DFT results

## aqueous [Cu(OH)2]⁻ ion, linear, S = 0
B3LYP-D4/C-PCM with no outer waters results
bond distance between copper and the hydroxyl oxygen: 1.853 Å